- monoclinic ZrO2 (P2_1/c, no. 14), vacancy–Y defect pair (V_O–Y_Zr), charge 0, spin 1/2, on the O site with 3 Zr at a mean 2.09 Å, about C1 symmetry, nucleus: Zr with 6 O at 2.05 to 2.27 Å, 3.49 Å from the atom with the most spin: hybrid DFT (HSE06) (remark: hardly checked against measurements for such a metal; much of the isotropic part may be the PAW potential's error; the isotropic part is numerically unsure by about 3 MHz; the orbital term is left out, and may be large; the isotropic part lacks core polarization) isotropic hyperfine parameter a for zirconium-91 -37.3 MHz
- HfZrO4 (Pc, no. 7), Ta–N defect pair (Ta_Hf–N_O), polar orthorhombic phase, Hf and Zr in alternate (001) planes, charge -1, spin 1/2, on the O site with 2 Hf and 2 Zr at a mean 2.19 Å, about C1 symmetry, nucleus: Zr with 7 O at 2.04 to 2.25 Å, 3.46 Å from the atom with the most spin: DD-PBE0 on HSE06 geometries (remark: hardly checked against measurements for such a metal; the isotropic part is numerically unsure by about 3 MHz; the isotropic part lacks core polarization) isotropic hyperfine parameter a for zirconium-91 -12.2 MHz